DFT results

Calculations on a bilayer of ZrSSe (Se-Zr-S from the bottom) on SnSe2 in AbC BcA stacking (sites lettered from the bottom, anions in capitals, strained to a common lattice) with r2SCAN+rVV10 (remark: not checked against measurements) yield an E − E(AbC AbC) of 14.31 meV per unit cell, a spacing of the atomic planes bounding the van der Waals gap of 3.197 Å, a potential step (top vacuum minus bottom vacuum) of 127.9 mV, a rigid-layer shear (C) mode frequency of 13.0 cm-1, an interlayer breathing frequency ωLB in the rigid-layer model of 29.9 cm-1 and an areal density of electrons transferred from the bottom to the top layer of -1.21 ×10¹² cm⁻².

Calculations on AbC/BcA-stacked HfSSe over ZrS2 (Se, Hf and S planes from the bottom up) (site letters run upward, cations lowercase and anions uppercase, layers constrained to equal in-plane lattice constants) with r2SCAN+rVV10 (remark: not checked against measurements) yield an E − E(AbC AbC) of 22.17 meV per unit cell, a spacing of the atomic planes bounding the van der Waals gap of 3.203 Å, a potential step (top vacuum minus bottom vacuum) of 84.2 mV, a rigid-layer shear (C) mode frequency of 11.6 cm-1, an interlayer breathing frequency ωLB in the rigid-layer model of 32.8 cm-1 and an areal density of electrons transferred from the bottom to the top layer of -1.08 ×10¹² cm⁻².

Calculations on a parallel heterobilayer of MgCl2 on PtS2 in the AbC CaB stacking (site letters run upward, cations lowercase and anions uppercase, layers constrained to equal in-plane lattice constants) with r2SCAN+rVV10 (remark: not checked against measurements) yield an E − E(AbC AbC) of 55.37 meV per unit cell, a spacing of the atomic planes bounding the van der Waals gap of 3.726 Å and a potential step (top vacuum minus bottom vacuum) of 59.8 mV.

With LDA, we obtain for a bilayer of BiTeBr (Br-Bi-Te from the bottom) on BiTeBr (Te-Bi-Br from the bottom) in AbC CaB stacking (sites lettered from the bottom, anions in capitals) (remark: not checked against measurements) an E − E(AbC AbC) of 66.84 meV per unit cell and a spacing of the atomic planes bounding the van der Waals gap of 3.581 Å.

With r2SCAN+rVV10, we obtain for an AbC CaB-derived SnSSe/PtSe2 bilayer with the upper SnSSe layer translated by 5/6 of the long diagonal, Se-Sn-S from the bottom (lateral sites named A, B, C from below, anions in upper case, cations in lower case, layers strained to a common in-plane lattice, AbC AbC at 1/3) (remark: not checked against measurements) an E − E(AbC AbC) of 51.44 meV per unit cell, a spacing of the atomic planes bounding the van der Waals gap of 3.516 Å and a potential step (top vacuum minus bottom vacuum) of -237.8 mV.

With r2SCAN+rVV10, we obtain for a parallel bilayer of CdI2-type ZnBr2 on ZrSe2 with its upper layer shifted 5/12 of the cell's long diagonal from AbC CaB stacking (lateral sites named A, B, C from below, anions in upper case, cations in lower case, layers strained to a common in-plane lattice, AbC AbC at 1/3) (remark: not checked against measurements) an E − E(AbC AbC) of 8.67 meV per unit cell, a spacing of the atomic planes bounding the van der Waals gap of 3.254 Å and a potential step (top vacuum minus bottom vacuum) of 103.2 mV.

With r2SCAN+rVV10, we obtain for PtSSe on PtS2 with the Se plane at the interface (Se-Pt-S upward), midway between AbC AbC and AbC BcA stacking (site letters run upward, cations lowercase and anions uppercase, layers constrained to equal in-plane lattice constants) (remark: not checked against measurements) an E − E(AbC AbC) of 23.67 meV per unit cell, a spacing of the atomic planes bounding the van der Waals gap of 3.184 Å and a potential step (top vacuum minus bottom vacuum) of -591.6 mV.

Calculations on 1L CdCl2 on 1L ZrSe2 in parallel orientation with AbC BcA registry (site letters run upward, cations lowercase and anions uppercase, layers constrained to equal in-plane lattice constants) with HSE06-D3(BJ) on r2SCAN+rVV10 geometries (remark: not checked against measurements; sensitive to the layer spacing, which this method didn't relax) yield an E − E(AbC AbC) of 13.78 meV per unit cell.

With r2SCAN+rVV10, we obtain for the bilayer with SnS2 below and ZrSSe above, AbC CaB stacking, ZrSSe layered Se-Zr-S from the bottom (site letters run upward, cations lowercase and anions uppercase, layers constrained to equal in-plane lattice constants) (remark: not checked against measurements) an E − E(AbC AbC) of 80.64 meV per unit cell, a spacing of the atomic planes bounding the van der Waals gap of 3.739 Å and a potential step (top vacuum minus bottom vacuum) of -49.6 mV.

Calculations on a bilayer of HfSSe (S-Hf-Se from the bottom) midway between AbC AbC and AbC BcA stacking (stacking order: bottom → top, anions: uppercase) with HSE06-D3(BJ) on r2SCAN+rVV10 geometries (remark: not checked against measurements; sensitive to the layer spacing, which this method didn't relax) yield an E − E(AbC AbC) of 37.52 meV per unit cell.

Calculations on a parallel bilayer of CdI2-type CaBr2 with its upper layer shifted 5/12 of the cell's long diagonal from AbC CaB stacking (stacking letters run upward from the bottom, anion sites capitalized, AbC AbC falls at 1/3) with r2SCAN+rVV10 (remark: not checked against measurements) yield an E − E(AbC AbC) of 8.35 meV per unit cell and a spacing of the atomic planes bounding the van der Waals gap of 3.241 Å.

With r2SCAN+rVV10, we obtain for a parallel bilayer of MgI2 midway between AbC AbC and AbC BcA stacking (stacking order: bottom → top, anions: uppercase) (remark: not checked against measurements) an E − E(AbC AbC) of 14.23 meV per unit cell and a spacing of the atomic planes bounding the van der Waals gap of 3.709 Å.